DFT results

GGA-PBEsol predicts that the (11-20) surface of 3R-CaGe2 (R-3m) (5.9 Å film) has a work function of 3.6 eV.
r²SCAN gives the (001) surface of SrMg2Rh (Cmcm) (4.0 Å film) a calculated band gap E$_g$ of 0.0 eV.
r²SCAN gives the (1 1 0) TaCoNiAl surface (F$\bar{4}$3m, cubic) (6.3 Å film) a N(E) within ~0.2 eV of E$_F$ of 0.616 states/eV per atom.
r²SCAN gives a neutral silicon monovacancy in Ni$_5$Si$_2$ (Cccm, orthorhombic) (28-atom cell) an average displacement of first-nearest-neighbor atoms away from the defect site of -0.026 Å and a maximum host-atom displacement Δr$_{max}$ of 0.083 Å.
GGA-PBEsol predicts that a neutral O interstitial in Pt9CuSn2 (P4/mmm) (24-atom cell) has a N(E) within ~0.4 eV of E$_F$ of 0.700 states/eV per atom.
r²SCAN+SOC predicts that the (0001) ZrTi$_2$Ni$_9$ surface (R$\bar{3}$m, rhombohedral) (18.7 Å film) has a work function of 5.0 eV.
optB88-vdW predicts that InAlTe3 (R3m) has a N(E) within ~0.2 eV of E$_F$ of 0.297 states/eV per atom.
HSE predicts that the (0 0 1) Pd$_4$Ag surface (Immm, orthorhombic) (6.9 Å film) has a calculated band gap E$_g$ of 0.0 eV.
GGA-PBEsol gives indium on the niobium site in diniobium carbide (P$\bar{3}$m1, trigonal) (1 in 18) a N(E) within ~0.4 eV of E$_F$ of 0.486 states/eV per atom.
r²SCAN gives palladium on the indium site in cadmium indate (I4$_1$/amd, tetragonal) (1 in 8) a lattice parameter a of 6.509 Å, a lattice parameter c of 9.104 Å, an average distance from the dopant site to its 6 nearest neighbors of 2.114 Å and a ΔV$_{atom}$/V$_{atom}$ of -0.945 %.
DFT-LDA predicts that copper(II) tetracyanoborate (C2/m, monoclinic) has a largest on-site spin moment of 0.659 μB.
PET-OMat-S (machine-learned potential) predicts that the (101) surface of Y5PtAu4 (P4/mmm) (13.9 Å film) has an E$_{surf}$ of 1.0 J m-2.